First-principles data

Calculations on NiB (space group #194) with DFT-PBEsol yield a mean density of states in a window of roughly ±0.2 eV centred on EF of 0.551 states/eV per atom and a mean Fermi velocity ⟨vF⟩ of 3.903 10⁵ m/s.

Calculations on Co3Fe (space group Pm-3m) (on the lattice of Pt3Fe) with DFT-PBE (remark: doubtful: the average over energy may be far from the value at the Fermi level itself, and can even change the other way) yield a mean density of states in a window of roughly ±0.2 eV centred on EF of 1.280 states/eV per atom.

With DFT (LDA), we obtain for Hf2FePt3 (space group R-3m) a mean density of states in a window of roughly ±0.2 eV centred on EF of 0.949 states/eV per atom, an electron spin polarization in an energy window around EF of -60.60 % and a highest spin moment of any atom of 1.957 Bohr magnetons.

Calculations on Ag3Au2InSn2 (space group #6) with WC yield a mean density of states in a window of roughly ±0.2 eV centred on EF of 0.326 states/eV per atom.

Calculations on NdGeSi (space group #74) ((001)-plane biaxial strain: -1.5%) with DFT (LDA) (remark: doubtful) yield a mean density of states in a window of roughly ±0.2 eV centred on EF of 4.129 states/eV per atom and an electron spin polarization in an energy window around EF of 88.93 %.

With DFT-PBE, we obtain for PtH (space group Fm-3m) a mean density of states in a window of roughly ±0.2 eV centred on EF of 0.273 states/eV per atom and a mean Fermi velocity ⟨vF⟩ of 7.084 10⁵ m/s.

Calculations on HfW2MoN4 (space group #164) (biaxially strained by +3% in the (10-10) plane, cell otherwise fixed) with AM05 yield a mean density of states in a window of roughly ±0.2 eV centred on EF of 0.383 states/eV per atom.

Calculations on GaBSb2 (space group R3m) with DFT-PBEsol yield a mean density of states in a window of roughly ±0.2 eV centred on EF of 0.061 states/eV per atom.

With rev-vdW-DF2, we obtain for Ti2SiGe (space group Pmmm) (+1% biaxial strain in the (001) plane) a mean density of states in a window of roughly ±0.2 eV centred on EF of 0.589 states/eV per atom, a strain energy Es of 1.464 meV per atom and an average in-plane stress (σxx + σyy)/2 (tensile > 0) of 1.478 GPa.

Calculations on KNaTa2S6 (space group #123) (under an applied pressure of 2 GPa) with DFT-PBEsol (remark: doubtful) yield a mean density of states in a window of roughly ±0.2 eV centred on EF of 0.299 states/eV per atom.

With RPBE, we obtain for Ta2NbCN2 (space group #6) (biaxially strained by +3% in the (100) plane, cell otherwise fixed) a mean density of states in a window of roughly ±0.2 eV centred on EF of 0.239 states/eV per atom.

With PBE+D3(BJ), we obtain for NbSnS2Se2 (space group #8) (shear strain of +5.4% between the [010] and [100] directions) a mean density of states in a window of roughly ±0.2 eV centred on EF of 0.355 states/eV per atom, a strain energy Es of 4.107 meV per atom and a tangential stress of 1.260 GPa.